Q: What does r²SCAN+rVV10 give for LaBiSbO6 (P2/c)?
A: The calculated minimum direct band gap is 0.93 eV.

Task: estimate the derived from the RPA on a second structure type (on r²SCAN's orbitals) result for LiCl (P63mc) (type: rock salt).
Answer: abs(ΔE_RPA) relative to the B1 phase 5 meV atom⁻¹

Q: What does r²SCAN give for Pr2Co2In (I41/amd)?
A: The V/N is 23.2 Å3/atom.

Task: estimate the r²SCAN result for Mg3Pd2In5 (R-3m) (no spin).
Answer: calculated density 5.88 g/cm³, cohesive energy 2.75 eV per atom and DOS at EF 0.469 per eV per atom

Task: estimate the r²SCAN result for a (1 0 -1) slab of beta-calcium orthosilicate (P21/c).
Answer: specific surface energy 1.02 J/m^2

Q: What does r²SCAN give for dipotassium monoxide (I41/amd)?
A: The net spin moment is 0.00 Bohr magnetons per atom.

Task: estimate the HSE result for Pb5SnO8 (P2/m).
Answer: calculated Eg 1.70 eV

Task: estimate the r²SCAN result for CsCuFe2Se4 (Ccc2).
Answer: V/N 30.2 Å3/atom

Q: What does HSE give for Fe2MoO6 (Cc)?
A: The mean AM spin splitting at the HSE06 level is 0.129 eV.

Q: What does r²SCAN+rVV10 give for MoO2(SeO3) (P21/c)?
A: The E_f is -1.49 eV per atom.

Q: What does r²SCAN+U give for Mn2TiO6 (Pnc2)?
A: The net spin moment is 0.00 Bohr magnetons per atom.

Q: What does HSE give for La6NiAl4SiO18 (I4/mmm)?
A: The V/N is 10.8 Å3/atom.

Q: What does r²SCAN give for CdBe2O3 (C2/c)?
A: The V/N is 9.1 Å3/atom.

Task: estimate the r²SCAN result for a (1 1 0) slab of Cs5Ge2TeS6 (P-1).
Answer: specific surface energy 0.16 J/m^2

Q: What does HSE give for NaGdCr4S8 (Pmn21)?
A: The calculated minimum direct band gap is 1.43 eV.

Task: estimate the r²SCAN+U+rVV10 result for Co2Sb2O5 (Pbam).
Answer: highest magnetic moment on any atom 2.47 Bohr magnetons, magnetisation μ0M 0.00 T and energy change from FM to the most stable non-FM ordering -27 meV per magnetic atom